r²SCAN gives NiRhCu2 (space group C2/m) an imaginary part of the interband dielectric function at 3 eV of 12 and an imaginary part of the interband dielectric function at 5 eV of 5.1. r²SCAN gives Sc4IrCu2Al (space group R-3m) an imaginary part of the interband dielectric function at 0.5 eV of 75, an imaginary part of the interband dielectric function at 0.75 eV of 44, an imaginary part of the interband dielectric function at 1 eV of 27, an imaginary part of the interband dielectric function at 1.25 eV of 18, an imaginary part of the interband dielectric function at 1.5 eV of 14 and an imaginary part of the interband dielectric function at 2 eV of 16. r2SCAN+rVV10 gives BaPdSb (space group P-6m2) an imaginary part of the interband dielectric function at 3 eV of 3.5 and an imaginary part of the interband dielectric function at 5 eV of 6.4. r²SCAN predicts that Sr2CaZn3Sn4 (space group P-4m2) has an imaginary part of the interband dielectric function at 0.5 eV of 30, an imaginary part of the interband dielectric function at 0.75 eV of 16, an imaginary part of the interband dielectric function at 1 eV of 17, an imaginary part of the interband dielectric function at 1.25 eV of 18, an imaginary part of the interband dielectric function at 1.5 eV of 24 and an imaginary part of the interband dielectric function at 2 eV of 21. r²SCAN gives CaRh2Ga2 (space group P4/mbm) an imaginary part of the interband dielectric function at 3 eV of 12 and an imaginary part of the interband dielectric function at 5 eV of 9.0. r²SCAN gives NiGa (space group P6/mmm) an imaginary part of the interband dielectric function at 3 eV of 9.7 and an imaginary part of the interband dielectric function at 5 eV of 11. r²SCAN predicts that Sc5Pd3 (space group P63/mcm) has an imaginary part of the interband dielectric function at 3 eV of 8.4 and an imaginary part of the interband dielectric function at 5 eV of 7.2. r²SCAN gives Ca4Ag3Sn (space group R-3m) an imaginary part of the interband dielectric function at 0.5 eV of 24, an imaginary part of the interband dielectric function at 0.75 eV of 22, an imaginary part of the interband dielectric function at 1 eV of 37, an imaginary part of the interband dielectric function at 1.25 eV of 36, an imaginary part of the interband dielectric function at 1.5 eV of 17 and an imaginary part of the interband dielectric function at 2 eV of 7.0. r²SCAN gives Ca6Zn5Sn (space group Immm) an imaginary part of the interband dielectric function at 3 eV of 6.5 and an imaginary part of the interband dielectric function at 5 eV of 4.0. r²SCAN gives Sr2Mg6Si3 (space group P-62m) an imaginary part of the interband dielectric function at 0.5 eV of 32, an imaginary part of the interband dielectric function at 0.75 eV of 17, an imaginary part of the interband dielectric function at 1 eV of 6.7, an imaginary part of the interband dielectric function at 1.25 eV of 12, an imaginary part of the interband dielectric function at 1.5 eV of 20 and an imaginary part of the interband dielectric function at 2 eV of 17. r²SCAN gives ZnGa3Al4 (space group Pmna) an imaginary part of the interband dielectric function at 0.5 eV of 263, an imaginary part of the interband dielectric function at 0.75 eV of 102, an imaginary part of the interband dielectric function at 1 eV of 50, an imaginary part of the interband dielectric function at 1.25 eV of 48, an imaginary part of the interband dielectric function at 1.5 eV of 49 and an imaginary part of the interband dielectric function at 2 eV of 20. r²SCAN gives Pd5CuAs (space group P4/mmm) an imaginary part of the interband dielectric function at 3 eV of 12 and an imaginary part of the interband dielectric function at 5 eV of 4.8. r²SCAN predicts that Sc2ZrN2 (space group Immm) has an imaginary part of the interband dielectric function at 3 eV of 5.1 and an imaginary part of the interband dielectric function at 5 eV of 5.0. r2SCAN+rVV10 predicts that La2YSnN (space group P4/mmm) has an imaginary part of the interband dielectric function at 0.5 eV of 3.6, an imaginary part of the interband dielectric function at 0.75 eV of 20, an imaginary part of the interband dielectric function at 1 eV of 29, an imaginary part of the interband dielectric function at 1.25 eV of 21, an imaginary part of the interband dielectric function at 1.5 eV of 12 and an imaginary part of the interband dielectric function at 2 eV of 9.9. r²SCAN predicts that Ti5TaAl4 (space group P4/mmm) has an imaginary part of the interband dielectric function at 3 eV of 13 and an imaginary part of the interband dielectric function at 5 eV of 8.2. r²SCAN gives NdNi2Sb2 (space group I4/mmm) an imaginary part of the interband dielectric function at 3 eV of 11 and an imaginary part of the interband dielectric function at 5 eV of 10.